Computed values

formula, symmetry, system, theory, remark, result
3C-silicon carbide, "F-43m, No. 216", substitutional La impurity at the C site (La_C), hybrid DFT (HSE06), a less sure level; less sure for a partly filled d or f shell; not checked against measurements, transition level above valence band (+3/+2) 1.02 eV; transition level below conduction band (+3/+2) 1.21 eV
SiI2 adsorbed on Si-terminated Mo5Si3(110), -, -, detailed balance with unit sticking on RPBE//rev-vdW-DF2, the same calculation in rev-vdW-DF2 missed its lab check on binding energies, log10 of the desorption rate constant in s⁻¹ (200 °C) -1.2; log10 of the desorption rate constant in s⁻¹ (300 °C) 2.0; log10 of the desorption rate constant in s⁻¹ (400 °C) 4.2